DFT results

Within r²SCAN molecular dynamics, one impact of a neutral 50 eV Ar atom on bare germanium (100) with p(2×2) dimer buckling (incident along the normal, on a line that passes 0.78 Å from Ge 3.0 Å below the top and 1.28 Å from Ge 4.4 Å below the top, slab at 0 K) (remark: one trajectory, not a mean) is found to have a maximum depth d_max of Ar below the topmost host atom (negative above it) of 4.37 angstrom, a minimum over time of the distance from the projectile to the nearest Ge atom of 1.44 angstrom and an energy of the most energetic Ge recoil in the target of 16.20 eV. One impact of a neutral 50 eV Ar atom on non-crystalline SiO2 having 1.4 free OH groups per nm² of surface (incident at 75° from the normal, on a line that passes 1.09 Å from O 0.7 Å below the top and 0.87 Å from Si 1.7 Å below the top, slab at 0 K) was studied in r²SCAN molecular dynamics (remark: one trajectory, not a mean; a learned potential made the glass), where its maximum depth d_max of Ar below the topmost host atom (negative above it) equals 0.42 angstrom, its minimum over time of the distance from the projectile to the nearest H atom equals 2.67 angstrom, its minimum over time of the distance from the projectile to the nearest O atom equals 1.61 angstrom and its minimum over time of the distance from the projectile to the nearest Si atom equals 1.50 angstrom. Within PBEsol molecular dynamics, one impact of a neutral 15 eV Ar atom on (2×1)-reconstructed silicon (100) surface with one hydrogen atom bonded to each dimer atom (incident along the normal, aimed at a point 0.1 Å from the middle of the widest gap between the top atoms, on a line that passes 1.91 Å from Si 1.2 Å below the top and 0.15 Å from Si 2.5 Å below the top, slab at 0 K) (remark: not checked against measurements; one trajectory, not a mean) is found to have a maximum depth d_max of Ar below the topmost host atom (negative above it) of 1.37 angstrom and a max. target-atom recoil energy of 3.89 eV. Within r²SCAN molecular dynamics, one impact of a neutral 15 eV Ar atom on initially bare W(110) after adding 14.2 F per nm² (incident along the normal, on a line that passes 1.68 Å from F 1.6 Å above the top and 1.37 Å from F 1.3 Å above the top, slab at 0 K) (remark: one trajectory, not a mean) is found to have a maximum depth d_max of Ar below the topmost host atom (negative above it) of -1.37 angstrom, a minimum over time of the distance from the projectile to the nearest F atom of 1.89 angstrom, a minimum over time of the distance from the projectile to the nearest W atom of 2.22 angstrom, an energy of the most energetic W recoil in the target of 1.39 eV and an energy of the most energetic F recoil in the target of 3.35 eV.